Calculated properties

PBEsol run on SrLa2Ir6Si6 in Fmmm (remark: doubtful: it relaxed to a cell whose proportions differ from the given one's by over 8%) finished: electronic DOS in a window of about ±0.4 eV centered on the Fermi energy = 0.353 states/eV per atom, excess enthalpy over a mechanical mixture of I4/mmm SrIr2Si2 and I4/mmm LaIr2Si2 = 0.122 meV atom⁻¹
HSE06 run on Hf2Ru(1 0 1) slab in P4/mmm, 12.3 Å film finished: calculated energy band gap = 0.00 eV
Stillinger-Weber (force field) run on Zn3Se2Te in P31m finished: cell volume per atom = 24.8 Å3/atom
rVV10 run on Bi3Sb3S2Te7 in P1 finished: cell volume per atom = 33.2 Å3/atom
r²SCAN run on Ti3C2Si MAX phase, Zr_Ti (3-fold site), 1 in 24 finished: substitution energy = 0.36 eV
rev-vdW-DF2 run on Al2InGaTeSe3 in Pm finished: average distance from In to its 4 nearest neighbors = 2.751 Å, average distance from Al to its 4 nearest neighbors = 2.534 Å
r²SCAN run on Co3PtNi3 in P63/m, (0001) surface, 10.2 Å film finished: electronic DOS in a window of about ±0.2 eV centered on the Fermi energy = 0.989 states/eV per atom, degree of spin polarisation around E_F = -67.75 %, largest local spin magnetic moment μ_spin = 2.119 μ_B
SevenNet-l3i5 (machine-learned potential) run on SnGe2SiO8 in P2/m, V_O^× (next to 2 Ge and 1 Sn), 48-atom cell, from the pure elements finished: formation energy E_f = 3.84 eV
HISS run on Nb2VAu(1 1 0) slab in P4/mmm, 6.8 Å film (remark: doubtful: it includes the strain energy of another functional's geometry) finished: surface energy γ = 2.11 J/m²
r²SCAN run on Pt6Cu5Al in C2/m, Co_Cu (site 3 of 3), 1 in 15 finished: electronic DOS in a window of about ±0.4 eV centered on the Fermi energy = 0.547 states/eV per atom, degree of spin polarisation around E_F = -8.18 %, total spin magnetic moment of the cell = 2.911 μ_B, largest local spin magnetic moment μ_spin = 2.267 μ_B
r²SCAN+rVV10 run on SrNiF4 in Cmc21, (010) surface, 14.3 Å film (remark: not the ground state; doubtful: it includes the strain energy of another functional's geometry) finished: surface energy γ = 0.55 J/m²
r²SCAN run on NbCo3Ni3Al in Amm2 finished: electronic DOS in a window of about ±0.4 eV centered on the Fermi energy = 0.706 states/eV per atom, degree of spin polarisation around E_F = -43.62 %, largest local spin magnetic moment μ_spin = 1.440 μ_B
PET-OMat-S (machine-learned potential) run on zincblende magnesium telluride, P_Te, 1 in 16 finished: substitution energy = 1.19 eV
PBEsol run on NiNbGe2 in P4/nmm, (100) surface, 11.0 Å film finished: total magnetic moment per atom = 0.00 Bohr magnetons per atom
GW (G₀W₀@r²SCAN) run on HRhS2 in Pmn21, sheet, 2 layers finished: calculated lowest direct bandgap = 1.380 eV
PBEsol+U+SOC run on K2UBr6 in Fm-3m finished: largest local spin magnetic moment μ_spin = 1.594 μ_B, maximum on-site orbital magnetic moment (absolute value) = 3.535 μ_B
LDA run on Sc4PdGa3 in Pmm2, V_Pd^×, 32-atom cell, from the pure elements (remark: doubtful: it includes the strain energy of another functional's geometry) finished: formation energy E_f = 2.71 eV
HSE06 run on CsClF6(11-20) slab in R-3m, 5.7 Å film finished: calculated lowest direct bandgap = 4.591 eV
PBEsol+D3 run on BeZn5S3Se3 in Cm, neutral Be interstitial, 36-atom cell finished: calculated maximum bandgap in the neighbourhood of the Fermi energy = 0.998 eV, calculated energy separation between the highest filled and lowest empty states = 0.998 eV
HSE06 run on Cd3Zn3S2Se4 in P3m1, neutral S vacancy (next to 4 Cd), 48-atom cell finished: average outward movement of the atoms coordinating the defect site = -0.330 Å, maximum host-atom displacement = 0.716 Å
LDA run on Sb5Se5S2 in C2/m, (100) surface, 19.7 Å film finished: workfunction = 4.68 eV
PBEsol run on MoCo3 in I4/mmm, Fe substituting for Co (site 1 of 2), 16.7% Fe finished: electronic DOS in a window of about ±0.4 eV centered on the Fermi energy = 1.104 states/eV per atom, degree of spin polarisation around E_F = -11.41 %, total spin magnetic moment of the cell = 4.023 μ_B, largest local spin magnetic moment μ_spin = 1.884 μ_B
r²SCAN+SOC run on Ti3Rh2In3 in P-62m finished: electronic DOS in a window of about ±0.4 eV centered on the Fermi energy = 0.583 states/eV per atom
r²SCAN+rVV10 run on TaWSe4 in Pmma, V_Se^× (next to 2 Ta and 1 W), 24-atom cell, from the pure elements finished: formation energy E_f = 2.89 eV